Simulation summary

According to r2SCAN-D4//ωB97X-D3(BJ), the gas-phase dissociative ionization e⁻ + Ti(OMe)4(NHMe2) → Ti(OMe)3(NHMe2) + OCH3⁺ (rearranged) + 2 e⁻ (remark: not checked against measurements) has an E_th (thermochemical, 0 K) of 11.47 eV.

According to transition-state theory on ωB97M-V//r2SCAN+rVV10, the ligand transfer F* + Al(C2H5)3 → C2H5* + AlF(C2H5)2, which hands C2H5 to a top Si atom (originally bonded to 3 O and 1 F) on α-cristobalite SiO2(101) with an F coverage of 4.9 nm⁻² (1.63 nm² cell) (remark: r2SCAN+rVV10 missed its lab check on barriers; a higher saddle may lie on the way) has a log10 of the surface reaction rate constant in s⁻¹ at 150 °C, from the adsorbed state of 2.4, a log10 of the surface reaction rate constant in s⁻¹ at 250 °C, from the adsorbed state of 4.2 and a log10 of the surface reaction rate constant in s⁻¹ at 350 °C, from the adsorbed state of 5.4.

At the r2SCAN+rVV10 level, an F atom (bonded to Mo; accepting an H bond from N, accepting an H bond from O; one of 4 alike) of intact adsorbed MoF6 on aminated m-HfO2(001) with 3.8 bridging NH2/nm² and 3.8 bridging OH/nm² (coverage 0.95 per nm²) (remark: the surface is metastable, as it has a lower form; at best metastable, as a reacted form is lower) shows a F–Mo bond length of 1.92 Å, a hydrogen-bond distance to the H of the donor O–H group of 1.75 Å, a hydrogen-bond distance to the H of the donor N–H group of 1.94 Å and a height along the surface normal, measured from the adsorbate-free slab's topmost heavy atom of 1.7 Å.

At the r2SCAN+rVV10 level, the reaction Zn-O + HF → Zn-F + H-O of one molecule with one Zn-O bond in amorphous phase of ZnSnO3 (at one 2 Å bond picked for a low transition state and for a low product, with the attacked Zn bonded to 4 O, and the leaving O to 1 Zn and 2 Sn at angles of 102° and 117° to the bond) (remark: a learned potential made the glass; the molecule falls apart with no barrier; the attacked bond doesn't fully break) shows a theoretical E_g(Γ) of the product cell of 1.37 eV.

According to TASK, aluminum in place of silicon close to where SiO2 meets the polar surfaces of the 4H polytype of SiC (1.4 Å into the 4H-SiC from interface 2, the C face, (000-1), of 4H-SiC against SiO2, at a site bonded to 4 C) (remark: one site in one model; shallow levels aren't counted) has a q(E_F = E_VBM), 4H-SiC of 0.00 e and an equilibrium charge state at E_F = E_C in 4H-SiC of -1 e.

At the G0W0@ωB97X-D3(BJ)//ωB97X-D3(BJ) level, gaseous SiBr (name: bromosilylidyne radical) (remark: not checked against measurements) shows a binding energy of occupied level 1 counted down from the HOMO, degenerate levels counted once of 7.5 eV, a binding energy of occupied level 2 counted down from the HOMO, degenerate levels counted once of 10.8 eV, a binding energy of occupied level 3 counted down from the HOMO, degenerate levels counted once of 11.3 eV, a binding energy of occupied level 4 counted down from the HOMO, degenerate levels counted once of 11.6 eV, a binding energy of occupied level 5 counted down from the HOMO, degenerate levels counted once of 15.4 eV and a binding energy of occupied level 6 counted down from the HOMO, degenerate levels counted once of 16.0 eV.

According to PBEsol on rescaled r2SCAN geometries, (0001) cleavage with Te replacing Ru atoms at the fracture plane in elemental ruthenium (Ru) (P6_3/mmc) (3.95 Te per nm² or 1 per 4 primitive cells of the plane, neutral cell, cut between atomic planes 2.13 Å apart) (remark: not checked against measurements) has a W_sep(with Te) − W_sep(pure) per Te atom for rigid cleavage of -2.50 eV, an ideal cleavage strength (rigid separation, estimated at the opening where the r2SCAN stress peaks) of 32.4 GPa and a relative change in peak traction compared with the pure crystal, estimated at the r2SCAN peak opening of -23.0 %.

At the r2SCAN meta-GGA level, an O atom (bonded to 2 In and 2 Zn; 2.98 Å from the defect) at interstitial H (charge -1; as H on metal; nearest metals Zn at 1.7 Å, Zn at 1.7 Å, Zn at 2.5 Å, Zn at 2.7 Å and In at 3.0 Å) in amorphous In-Ga-Zn oxide (In:Ga:Zn = 2:1:3) (remark: not checked against measurements; a learned potential made the glass; usually not the lowest form at this charge; includes a lasting rearrangement of the glass; without the cell's charged background, about 0.2 eV higher per unit of positive charge; with the core hole its sign may differ) shows a ΔE_B(O 1s, initial state) with respect to the pristine-film O average of 0.04 eV and an initial-state O 1s core-level binding energy shift relative to the same atom in the defect-free structure of 0.20 eV.

At the r2SCAN on r2SCAN+rVV10 geometries level, a surface O atom (bonded to 2 Ga, and to Al of the adsorbate; level with the adsorbate-free surface's top heavy atom) beside reacted AlCl3 (split into AlCl2 (on Ga and O) and Cl (on Ga)) on clean β-Ga2O3(010) surface (coverage 0.73 per nm²) (remark: the surface is metastable, as it has a lower form; other products may be lower) shows a Q_Bader of O (ground state) of -1.44 e and a Bader charge on O in the core-hole state, including the charge of the hole of -0.85 e.

At the RPBE on r2SCAN geometries level, rhodium diffusion by exchange with a vacancy in niobium subnitride (Nb2N) (P-31m) (on Nb's site, paired with a vacancy of Nb, rich limits set by the pure elements or spontaneous vacancies, ignoring other compounds) (remark: the same calculation in r2SCAN missed its lab check; diffusion in real samples may be far faster) shows a Nb-rich activation energy for diffusion via equilibrium vacancies of 5.04 eV and a N-rich activation energy for diffusion via equilibrium vacancies of 3.82 eV.

At the r2SCAN+rVV10 level, a Si atom (bonded to F and 3 C) of intact adsorbed SiMe3F on Ir(111), with a quarter layer of O in fcc hollows (2×2) (coverage 0.98 per nm²) shows a Si–F bond length of 1.65 Å, a Si–C bond length of 1.85 Å and a height along the surface normal, measured from the adsorbate-free slab's topmost heavy atom of 2.6 Å.

According to HSE06 hybrid DFT, Al on Zr's site next to N on O's site in HfZrO4 (Pc) (polar orthorhombic phase, Hf and Zr in alternate (001) planes, charge +1, spin 1/2, on the O site with 1 Hf and 2 Zr at a mean 2.11 Å, about C1 symmetry, nucleus: O with 1 N at 1.41 Å, 1 Zr at 2.16 Å and 1 Hf at 2.26 Å, 1.41 Å from the atom with the most spin) has a ¹⁷O principal hyperfine coupling constant (smallest in magnitude) of 9.15 MHz, a ¹⁷O principal hyperfine coupling constant (middle by magnitude) of 12.9 MHz, a largest-magnitude principal value of the ¹⁷O hyperfine tensor of -45.5 MHz and an A_iso^core(¹⁷O) of 12.8 MHz.

According to DD-r2SCAN, the hydrogen interstitial in zinc blende ZnS (net spin 0 μB at charge +1 and 1 μB at charge 0) (remark: a lower electronic state was found; one charge is never the lowest (negative U); such values missed their lab check) has an E_rel (q = +1, from the q = 0 geometry) of 3.21 eV.

According to r2SCAN ΔSCF on r2SCAN+rVV10 geometries, a surface Ta atom (bonded to 5 N, and to I of the adsorbate; 0.6 Å below the adsorbate-free surface's top heavy atom; one of 4 alike) beside reacted SiI4 (split into I2Si (on Ta) and 2 × I (on Ta)) on clean cubic TaN(100) in a distorted geometry (coverage 0.65 per nm²) (remark: its lab check passed, but had no case like this; the thin slab distorts; the surface is metastable, as it has a lower form; the slab is probably too thin, so it may be 0.4 eV off; other products may be lower) has a Ta 4f7/2 chemical shift referenced to the substrate's own Ta 4f7/2 line of -0.06 eV, a ΔBE_initial(Ta 4f7/2) vs. substrate peak of -0.13 eV and a Ta 4f7/2 core-level shift from the substrate line (final-state part only) of 0.07 eV.

According to r2SCAN meta-GGA, the vacancy-cadmium pair (V_{P}–Cd_{In}) in zinc blende indium monophosphide (charge 0) (remark: the vacancy's electrons may be shared out unevenly) has a mean Bader charge on 2 In atoms at 3.0 Å from the defect centre of 0.56 e, a mean Bader charge on 3 P atoms at 3.1 Å from the defect centre of -0.81 e, a Bader partial charge q on one indium atom lying 3.7 Å from the defect center of 0.75 e, a mean Bader charge on 2 P atoms at 4.2 Å from the defect centre of -0.81 e, a mean Bader charge on 2 P atoms at 4.3 Å from the defect centre of -0.82 e and a mean Bader charge on 2 P atoms at 4.4 Å from the defect centre of -0.81 e.

At the r2SCAN meta-GGA level, Rh (fcc) sigma-3 (112)[1-10] symmetric tilt grain boundary containing In (substituting on the most open Rh site, one solute atom per 0.71 nm²) (remark: this method missed its lab check) shows an E_seg relative to a substitutional site in bulk Rh (negative if bound) of -0.36 eV.

At the r2SCAN+rVV10 on r2SCAN geometries level, an added In atom in a-HfO2 (mean over cells' lowest sites) (remark: not checked against measurements; a learned potential made the glass) shows a (+3/+1) thermodynamic transition level above the valence band edge of 2.47 eV.

At the PBEsol on r2SCAN geometries level, an added Ni atom in a-SrTiO3 (charge +1, Fermi level at mid-gap, mean over cells' lowest sites) (remark: not checked against measurements; a learned potential made the glass) shows a solution energy relative to bulk Ni of 0.90 eV and a solution energy (atomic Ni reference) of -4.56 eV.

At the r2SCAN on HSE06 geometries level, interstitial Mo in wurtzite GaN (P63mc) (charge +1, spin 1/2, about C3v symmetry, nucleus: Ga with 4 N at 1.93 to 1.95 Å, 3.78 Å from the atom with the most spin, mean of 3 alike) (remark: the isotropic part lacks core polarization; in a test radical the isotropic part was over 25% off the all-electron value) shows a ⁶⁹Ga isotropic hyperfine coupling of 27.3 MHz and a dipolar hyperfine coupling T(⁶⁹Ga) (A∥ = A_iso + 2T) of 1.89 MHz.

At the r2SCAN+rVV10 level, the reaction Na-O + NH3 → Na-NH2 + H-O of one molecule with one Na-O bond in amorphous phase of Na2Si2O5 (at one 2.33 Å bond picked as typical, with the attacked Na bonded to 5 O, and the leaving O to 1 Si and 3 Na at angles of 94°, 101° and 113° to the bond, in the product) (remark: a learned potential made the glass; other bonds change too; the attacked bond doesn't fully break) shows a Na(attacked)–O(leaving) distance of 2.48 Å, a d(Na–N) between the attacked atom and the N from the molecule of 2.27 Å, an interatomic distance between the reacting molecule's N and the migrating H of 4.16 Å and a r(leaving O···transferred H) of 0.98 Å.

At the DFT-LDA level, layered hexagonal (held flat) AlN with Mg on 12.5% of the cation sites and Zr on 12.5% of the cation sites, with the dopants filling adjacent basal planes in turn (stress-free, Al36Mg6Zr6N48 cell) (remark: not checked against measurements) shows a unit-cell parameter a of 3.398 Å and a c lattice parameter of 4.168 Å.

According to B2GP-PLYP-D3(BJ)//ωB97X-D3(BJ), the gas-phase dissociative ionization e⁻ + GaMe3(py) → GaMe2(py)⁺ + CH3 + 2 e⁻ (py: pyridine) (remark: not checked against measurements) has an E_th (thermochemical, 0 K) of 7.73 eV.

At the PBEsol ΔSCF on r2SCAN geometries level, the yttrium-carbon pair (Y_{Zr}–C_{O}) in monoclinic zirconium oxide (P2_1/c) (charge -1, on the O site with 4 Zr at 2.15 to 2.27 Å, atom: O with 2 Zr at 2.01 to 2.11 Å and 1 Y at 2.22 Å, 2.2 Å from the defect) (remark: such values missed their lab check) shows an O 1s binding energy shift with respect to the corresponding site in the pristine bulk of -0.54 eV and an O 1s core-level shift with respect to the site-averaged pristine bulk value of -0.77 eV.

According to r2SCAN+rVV10, one B atom on suspended monolayer hexagonal BN with a hexavacancy of one ring (remark: barely checked against measurements) has an adsorption energy at the most favorable site (isolated-atom reference, positive if exothermic) of 6.69 eV and an energy relative to an adatom on the pristine sheet, at its deepest site of -6.06 eV.

According to r2SCAN meta-GGA, an O atom (bonded to 1 In and 3 Zn; 2.81 Å from the defect) at interstitial H (charge -1; as H on metal; nearest metals Zn at 1.6 Å, Zn at 1.8 Å, Zn at 2.2 Å, Zn at 3.3 Å and Zn at 3.3 Å) in a-In-Zn-O (cation ratio In:Zn = 1:5) (remark: not checked against measurements; a learned potential made the glass; usually not the lowest form at this charge; includes a lasting rearrangement of the glass; without the cell's charged background, about 0.2 eV higher per unit of positive charge; with the core hole its sign may differ) has a ΔE_B(O 1s, initial state) with respect to the pristine-film O average of -0.25 eV and an initial-state O 1s core-level binding energy shift relative to the same atom in the defect-free structure of -0.27 eV.

At the rev-vdW-DF2 level, H abstraction from adsorbed SiHN(C(CH3)(NCH(CH3)2))(CH(CH3)2) to give adsorbed SiN(C(CH3)(NCH(CH3)2))(CH(CH3)2) and adsorbed H on the Ni/Si-terminated NiSi(010) surface (axes b < a < c) (remark: this method missed its lab check) shows an activation energy (E_a) relative to the adsorbed reactant state of 0.62 eV.

According to LAK on r2SCAN geometries, an O atom (bonded to 2 Ga and 1 Zn; 3.48 Å from the defect) at interstitial H (charge -1; as a hydroxyl; nearest metals Zn at 2.3 Å, Zn at 2.4 Å, Ga at 2.6 Å, Zn at 2.6 Å and In at 3.0 Å) in amorphous In-Ga-Zn oxide (In:Ga:Zn = 1:3:6) (remark: such values missed their lab check; a learned potential made the glass; metals trap two of the electrons, and in HSE06 such forms are almost never as stable as charge +1; includes a lasting rearrangement of the glass; the sign means little, as η is near 1) has a NQCC C_Q for ¹⁷O of -3.89 MHz.

According to HSE06 hybrid DFT, the fluorine interstitial in sphalerite zinc monoselenide (in the lowest form on its migration path) (remark: not checked against measurements) has a one third of the trace of the isotropic elastic dipole tensor, Tr(P)/3, in the -1 charge state with the Fermi energy at the valence-band edge (positive if the defect expands the lattice) of 2.1 eV.

According to rev-vdW-DF2//r2SCAN+rVV10, the etch step *OH + *OH → *O + H2O(g) (H2O forming from OH and a neighbouring OH; once the site has reacted with 2 HCl) on clean IrO2(110) (1.20 nm² cell) (remark: not checked against measurements; a structure isn't fully relaxed; its electronic state is in doubt; the initial surface may have a lower form) has an E_rxn to the isolated products of 3.29 eV.

At the transition-state theory on PBEsol with r2SCAN+rVV10's prefactor level, a single Co adatom on Cu(111) with Au in a quarter of its top layer (remark: not checked against measurements; the added element's arrangement is assumed) shows an adatom hop rate per path along the easy diffusion direction at 25 °C of 8.3e+06 s⁻¹, an adatom hop rate per path along the easy diffusion direction at 100 °C of 9.9e+07 s⁻¹, an adatom hop rate per path along the easy diffusion direction at 250 °C of 1.7e+09 s⁻¹ and an adatom hop rate per path along the easy diffusion direction at 400 °C of 8.2e+09 s⁻¹.

At the r2SCAN meta-GGA level, a Zn atom (bonded to 4 O; 2.93 Å from the defect) at an O vacancy (charge +2; the missing O was bonded to 3 Ga; nearest metals Ga at 2.1 Å, Ga at 2.1 Å, Ga at 2.6 Å, Ga at 2.8 Å and Zn at 2.9 Å) in a-Ga-Zn-O (cation ratio Ga:Zn = 2:1) (remark: such values missed their lab check; a learned potential made the glass) shows a QCC C_Q for Zn-67 of 24.7 MHz and an EFG asymmetry parameter η of 0.14.

According to r2SCAN-D4//ωB97X-D3(BJ), the gas-phase ion-pair formation e⁻ + Ir(iPr-amd)(C2H4) → Ir(iPr-amd)⁻ (rearranged) + C2H4⁺ + e⁻ (iPr-amd: N,N'-diisopropylacetamidinato) (remark: not checked against measurements; includes a large, rough spin-orbit shift; a ground state's spin is unsure) has an E_th (thermochemical, 0 K) of 12.05 eV.